Calculated properties

1. TiSi2 [Fddd], randomly placed Ti vacancies, 2.9 per 100 lattice sites, or 9% of the Ti sites: DFT (PBEsol) typical spacing from one titanium atom to the closest other titanium atom 3.14 Å, typical nearest-neighbor distance from Ti to Si 2.53 Å, typical spacing from one silicon atom to the closest other silicon atom 2.51 Å
2. titanium trialuminide [I4/mmm, #139], vacancies created by randomly removing Ti atoms, D0_22 phase, defects on 25% of Ti sites, or 6.2 per 100 total sites: DFT (PBEsol) typical spacing from one titanium atom to the closest other titanium atom 3.80 Å, typical nearest-neighbor distance from Ti to Al 2.70 Å, typical spacing from one aluminum atom to the closest other aluminum atom 2.68 Å